DFT results

θ-aluminum(III) oxide (C2/m), Al vacancy complexed with an O vacancy (V<sub>Al</sub>–V<sub>O</sub>), charge +1, spin 1, on the Al site with 4 O at a mean 1.77 Å and the O site with 3 Al at a mean 1.83 Å, about C1 symmetry, nucleus: Al with 4 O at 1.75 to 1.79 Å, 3.41 Å from the atom with the most spin
functional: HSE06
remark: the isotropic part lacks core polarization
smallest-magnitude principal component of A(²⁷Al): -7.35 MHz
aluminum-27 A-tensor principal value ranked second by magnitude: -7.94 MHz
largest-magnitude principal component of A(²⁷Al): -8.65 MHz